Computed values

Crystal  Space group  Method  Heat of formation [eV per atom]  experimental value
BaPb14Ti16SnO48  No. 99  r2SCAN meta-GGA  -2.6  -
Pb2ZrTiO6  R3m  r²SCANh  -2.6  -
Hf-Nb-Rh-Bi compound Hf4NbRhBi2  No. 140  r²SCAN+rVV10  -0.4  -
ordered Sn0.5Ge0.5S  No. 160  r2SCAN meta-GGA  -0.3  -
Ra-Pt-Cd compound Ra4Pt5Cd  No. 12  DFT (PBEsol)  -0.5  -
V2O3F  No. 83  r²SCAN+U  -2.6  -
sodium aluminum oxide Na2Al4O7  No. 2  r2SCAN meta-GGA  -3.0  -
SrGe(BO3)2  No. 148  r2SCAN meta-GGA  -2.6  -
Os3O6Br4  No. 47  r²SCAN+rVV10  -0.8  -
Hf-Nb compound HfNb  No. 74  r2SCAN meta-GGA  0.1  -
mercury gallium telluride HgGa2Te4  No. 19  r²SCAN+rVV10  -0.3  -
V-Pt-Be compound V6PtBe  No. 200  r2SCAN meta-GGA  -0.3  -
FeSeS  Pmn21  r²SCAN+rVV10  -0.4  -
beryllium phosphide Be3P2  No. 155  r²SCAN+rVV10  -0.2  -
cesium telluride Cs2Te  No. 62  r²SCAN+rVV10  -1.3  formation enthalpy -361.42 kJ/mol (solution calorimetry)
ordered In0.5Al0.5P  No. 122  r²SCAN+rVV10  -0.5  -
magnesium boride MgB4  No. 191  r²SCAN+rVV10  0.1  MgB4 (Pnma): formation enthalpy -105.02 kJ/mol (powder, 298.15 K, equilibrium pressure)
SrIn2P2  P63/mmc  r2SCAN meta-GGA  -0.8  -
Cu7S3Cl4  Cm  r2SCAN meta-GGA  -0.5  -
titanium vanadium oxide TiV2O7  No. 61  r²SCAN+U  -2.6  -
Ga4As4H4IBr3  No. 6  r²SCAN+rVV10  -0.4  -
wurtz-stannite AgCd2GaS4  -  HSE06+D3  -0.7  -
Cu3In2AlO6  C2/m  r2SCAN meta-GGA  -1.6  -
titanium aluminum oxide Ti2AlO  No. 194  r²SCAN+rVV10  -1.6  -